According to PBEsol on r2SCAN+rVV10 geometries, the 4-cation-layer rutile (P42/mnm) GeO2(110) slab in vacuum (εxx = εyy = +2%, clean slab) (remark: not checked against measurements) has a surface energy (mean of both faces, relative to the equally strained crystal) of 1.02 J/m², an energy relative to the bulk rutile (P42/mnm) phase without strain of 321.2 meV per cation, an energy of the equally strained crystal that it was cut from relative to the bulk rutile (P42/mnm) phase without strain of 25.5 meV per cation and a magnitude of the vacuum potential step across the slab of 0.00 eV.
According to LAK on r2SCAN geometries, a Zn atom (bonded to 4 O; 3.67 Å from the defect) at an O vacancy holding one H (charge -1; as H on metal; the missing O was bonded to 2 Ga and 1 Zn; nearest metals Ga at 1.8 Å, Zn at 1.9 Å, Ga at 2.7 Å, Ga at 3.1 Å and Ga at 3.4 Å) in a-In–Ga–Zn–O with cation ratio In:Ga:Zn = 1:1:4 (remark: such values missed their lab check; a learned potential made the glass; it may ionize in a larger cell; metals trap two of the electrons, and in HSE06 such forms are almost never as stable as charge +1) has a ⁶⁷Zn quadrupolar coupling constant C_Q of -18.2 MHz.
According to r2SCAN-D4//ωB97X-D3(BJ), the gas-phase ion-pair formation e⁻ + Pt(O2CH)2 → Pt(O2CH)⁺ + O2CH⁻ + e⁻ (remark: not checked against measurements) has a thermodynamic threshold (T = 0 K) of 9.96 eV.
According to RPBE//rev-vdW-DF2, RhCl2(ads) → RhCl(ads) + Cl(ads) on Rh(111) at an O precoverage of 9.9 nm⁻² (supercell area of 1.01 nm²) (remark: this method puts whole depositions too far uphill; the layer rearranges into a higher form than its reference, and a lower one may exist; the search may have missed a lower arrangement of the layer) has an energy of reaction with all species adsorbed separately of 0.38 eV.
According to r2SCAN+rVV10, the reaction C2H5* → C2H5(g) (desorption of a radical) at a surface N adatom on otherwise H-covered GaN(0001)-2×2 with N adatoms (a neighbouring Ga bears H, 1.05 nm² cell) (remark: not checked against measurements) has a desorption reaction energy of 3.73 eV.
At the DFT (PBEsol) level, rutile TiO2 with 1 Si for Ti in 8 formula units ((110) film at +2% biaxial strain, space group P1, the ideal rutile cell's axes a ≤ b) (remark: the same calculation in r2SCAN+rVV10 missed its lab check; functionals disagree on how polar it is; for one orientation of the dopants; the cell is polar, so this may be a frozen ferroelectric's response; r2SCAN+rVV10 missed a lab check of how strain shifts anatase's soft mode; undoped rutile TiO2 comes out much too soft) shows a soft-mode frequency along the a axis of 151 1/cm, a soft phonon frequency for polarization along b of 107 1/cm, a frequency of the soft mode polarized along c of 34 1/cm, a fractional soft-mode contribution to ε_ion along a of 0.11, a Δε_soft/ε_ion along b of 0.38 and a soft-mode dielectric strength normalised to the sum over all polar phonons (E ∥ c) of 0.27.
According to hybrid DFT (HSE06), La3Al11 (Immm) (r2SCAN structure, axes a < b < c) has a ballistic conductance per unit area across the (111) plane of 0.280 ×10¹⁵ S/m².
According to r2SCAN+rVV10, tBuOH adsorbed on bare anatase TiO2(101) (non-dissociative adsorption, θ = 0.86 nm⁻²) has an adsorbate net charge from Bader analysis of 0.07 e and a vacuum-level change caused by the adsorbate of -0.82 eV.
According to hybrid DFT (HSE06), tetragonal (P42/nmc) HfO2 with Zr on 50% of the cation sites, with the dopants filling adjacent cation planes in turn, normal to the polar phase's b axis (stress-free, Hf16Zr16O64 cell) has a shortest lattice parameter of the pseudocubic cell of 5.066 Å, a second-longest pseudocubic lattice parameter of 5.066 Å and a longest pseudocubic lattice constant of 5.194 Å.
According to transition-state theory on r2SCAN+rVV10, the reaction SiH2(NEt2)2 → SiH(NEt2)2* + H* (SiH2(NEt2)2 = bis(diethylamino)silane) at a full inhibitor layer of aniline (bound by aniline → C6H6N* + ½ H2; 2.6 per nm²) on bare (110) face of molybdenum (cell footprint 1.54 nm², gas pressure set to 10 Pa) (remark: not checked against measurements; a product has no bond to the surface, and might desorb; assumes that the H is carried off; with estimated vibrations) has a log10(net TOF / s⁻¹) at 150 °C, without competing reactions of -15.2, a log10(net TOF / s⁻¹) at 250 °C, without competing reactions of -12.9 and a log10(net TOF / s⁻¹) at 350 °C, without competing reactions of -11.3.
According to PBE0-D3(BJ)//ωB97X-D3(BJ), the gas-phase EI fragmentation GeO(OH)2 + e⁻ → [Ge(OH)2]⁺ + O + 2e⁻ (remark: not checked against measurements) has a thermodynamic threshold (T = 0 K) of 12.97 eV.
According to r2SCAN-D4/SMD//B3LYP-D4 with no outer waters, the aqueous equilibrium [Sb(OH)3] + C4H6O6 ⇌ [Sb(C4H4O6)(OH)(H2O)] + H2O (ligand, in any protonation state: L-tartrate) (remark: not checked against measurements, and ωB97M-V/SMD's mean absolute error on binding constants is 8.1 log units) has a log_10 K (25 °C) of 2.6.
According to harmonic transition-state theory on rev-vdW-DF2, *Al(C2H5)3 + *CoCl2 → *Al(C2H5)3Cl + *CoCl on the mixed Al/Co-terminated CoAl(110) surface (remark: this method missed its lab check on barriers; only an estimate, as no saddle converged) has a log10(kf/s⁻¹) at 200 °C, per site at unit coverages of 12.2, a log10(kf/s⁻¹) at 300 °C, per site at unit coverages of 12.1 and a log10(kf/s⁻¹) at 400 °C, per site at unit coverages of 12.1.
According to LAK + Boltzmann transport with a constant mean free path, ditantalum silicide (Ta2Si) (I4/mcm) (r2SCAN-relaxed structure) (remark: the same calculation in r2SCAN missed its lab check) has an initial slope dρ_H/dB of the ordinary Hall resistivity for B ∥ a at 295 K (negative if electron-like) of 0.413 ×10⁻¹⁰ m³/C, a normal Hall coefficient at 295 K in a weak magnetic field parallel to c (negative for n-type conduction) of -3.21 ×10⁻¹⁰ m³/C and an ordinary Hall effect (OHE) coefficient averaged over orientations at 295 K (weak field, negative for electrons) of -0.797 ×10⁻¹⁰ m³/C.
At the RPBE//r2SCAN+rVV10 level, the removal of one surface atom as AlCl3(g) on chlorine-modified α-Al2O3(0001) (7.3 O/nm² of the bare surface replaced, each by 2 Cl) (1.37 nm² supercell) (remark: not checked against measurements; a rebuilt layer, which a real surface needn't reach; an upper bound) shows a ΔE_rem (minimum over sites found, any ligands supplied by the surface) of 0.11 eV.
At the PBE0-D3(BJ)//ωB97X-D3(BJ) level, the gas-phase ion-pair formation e⁻ + ZrCl4(CO) → ZrCl3(CO)⁺ + Cl⁻ + e⁻ (remark: not checked against measurements) shows a thermodynamic threshold (T = 0 K) of 8.18 eV.
According to ωB97M(2)//ωB97M-V, the gas-phase reaction Cu(hfac)(vtms) + H2 → CuH(vtms) + Hhfac (hfac: hexafluoroacetylacetonato, vtms: vinyltrimethylsilane) (remark: not checked against measurements; the saddle lies below the separated products; oxidative addition wasn't searched) has a ΔH‡ (298 K), one step, relative to separated reactants of 125.2 kJ mol⁻¹.
According to r2SCAN ΔSCF on r2SCAN+rVV10 geometries, a Cl atom (bonded to Sn of the surface) of the adsorbed product of the step MoO2Cl2 → MoO2Cl* + Cl* on bare r-SnO2(110) (rutile phase) (coverage 0.78 × 10¹⁴ cm⁻²) (remark: its lab check passed, but had no case like this; the product may have lower forms) has a Cl 2p3/2 core-level binding energy (CLBE, from the surface's pre-adsorption vacuum level, aligned to one measured peak) of 204.19 eV.
At the r2SCAN+rVV10 level, MoO2Cl2 adsorbed on a full inhibitor layer of trimethoxy(phenyl)silane (bound by SiPh(OMe)3 + H* → SiC8H11O2* + CH4O; 2.1 per nm²) on amorphous SiO2 with 4.1 OH/nm² (surface cell area 1.45 nm²) (remark: not checked against measurements; one patch of a glass that a learned potential made; the slab has a lower form) shows a molecular ΔE_ads (negative for binding) of -0.73 eV.
According to harmonic transition-state theory on r2SCAN+rVV10//rev-vdW-DF2, WBr5* + Al* -> WBr4* + AlBr* on W (110) (remark: the same calculation in rev-vdW-DF2 missed its lab check on barriers; the saddle has no imaginary mode on a rigid slab; close to its periodic image, so may depend on the cell's size; further bonds break past the saddle) has a log₁₀(k_−1/s⁻¹), reverse step, per site with θ = 1 for each reacting adsorbate, T = 300 °C of 5.1.
At the r2SCAN+rVV10 level, the etch step (*Si)2Si(OH)2 + H2O(g) + H2O(g) → (*Si)Si(OH)3 + *SiH + H2O(g) (H2O breaking the Si-Si back bond, with a second H2O as the proton's relay; once the site has reacted with 1 H2O) on Si(111) whose top-layer Si atoms each carry one H (1.15 nm² supercell) (remark: not checked against measurements; other bonds change too) shows an energy of the separated products relative to the separated reactants of -0.76 eV, an energy of the adsorbed product state with respect to the separated reactants of -1.09 eV and a ΔE_des of the gaseous product of 0.33 eV.
According to optB88-vdW//rev-vdW-DF2, CH3NC(CH3)NCH* + O* -> CH3NC(CH3)NC* + OH* on Ru (10-15) (remark: the same calculation in rev-vdW-DF2 missed its lab check) has a reaction barrier referenced to the separately adsorbed reactants of 1.32 eV.
At the ωB97M-V//ωB97X-D3(BJ) level, dissociative electron capture by Co(CO) in the gas phase to form Co⁻ and CO (remark: not checked against measurements; spin-contaminated) shows a thermodynamic threshold (T = 0 K) of 0.00 eV.
According to r2SCAN on r2SCAN+rVV10 geometries, a free-standing (100) film of 6 cation layers cut from polar orthorhombic (Pca21) ZrO2 (polar axis c, at +1.5% biaxial strain, bare) (remark: not checked against measurements) has an energy of the equally strained parent crystal relative to the unstrained bulk monoclinic (P21/c) phase of 64.0 meV per cation.